Within GGA-PBEsol, Ba2 Bi1 La1 O6 in Fm-3m is found to have a total magnetic moment per atom of 0.00 Bohr magnetons per atom.

nickel orthovanadate in P2_1/c was studied in r²SCAN, where its total magnetic moment per atom equals 0.00 Bohr magnetons per atom.

Within r²SCAN, Ga1 H6 Na3 in Cc is found to have a total magnetic moment per atom of 0.00 Bohr magnetons per atom.

Within r²SCAN, Ag2 As1 Cs1 in P4/nmm is found to have a total magnetic moment per atom of 0.00 Bohr magnetons per atom.

Within r²SCAN+rVV10, Cl2 Mo5 O14 in Cm is found to have a total magnetic moment per atom of 0.00 Bohr magnetons per atom.

Within r²SCAN, Li2ZnB2O5 in C2221 is found to have a total magnetic moment per atom of 0.00 Bohr magnetons per atom.

Cu3 Lu3 Sb4 in I-43d was studied in r²SCAN+rVV10, where its total magnetic moment per atom equals 0.00 Bohr magnetons per atom.

Ti(TeO3)2 in P3 was studied in r²SCAN+rVV10, where its total magnetic moment per atom equals 0.00 Bohr magnetons per atom.

Mg1 Se4 Y2 in Fd-3m was studied in r²SCAN+rVV10, where its total magnetic moment per atom equals 0.00 Bohr magnetons per atom.

rhodium(III) oxide(II) was studied in r²SCAN, where its total magnetic moment per atom equals 0.00 Bohr magnetons per atom.

Al1 Ni4 Si1 in Pmn2_1 was studied in r²SCAN, where its total magnetic moment per atom equals 0.00 Bohr magnetons per atom.

Within r²SCAN+rVV10, F1 La1 O2 Pb1 in Pnma is found to have a total magnetic moment per atom of 0.00 Bohr magnetons per atom.

Experiment gives UNi2 (MgZn2 type, P63/mmc) a saturation moment per atom of 0.04 μB (4.2 K). Within r²SCAN, UNi2 in Fd-3m is found to have a total magnetic moment per atom of 0.00 Bohr magnetons per atom.

Be11 Co4 Si3 in P3m1 was studied in r²SCAN, where its total magnetic moment per atom equals 0.09 Bohr magnetons per atom.

Within GGA-PBE, EuIn2 in P-3m1 is found to have a total magnetic moment per atom of 2.41 Bohr magnetons per atom.

Within GGA-PBE, Hg3 I4 Te1 in R3m is found to have a total magnetic moment per atom of 0.00 Bohr magnetons per atom.